At the r²SCAN with spin–orbit coupling level, TaCoIr (C2/m) shows a Ta orbital moment for magnetization along [0.02 0 1] of -0.001 μ_B, an Ir orbital moment for magnetization along [0.02 0 1] of 0.012 μ_B, a Ta orbital moment for magnetization along [1 0 0.30] of 0.010 μ_B and an Ir orbital moment for magnetization along [1 0 0.30] of 0.016 μ_B.
According to r²SCAN with spin–orbit coupling, AgPd6V (P4/mmm) has a V orbital magnetic moment (spin quantization axis along c) of 0.022 μ_B and an orbital moment per V atom (M ∥ a) of 0.021 μ_B.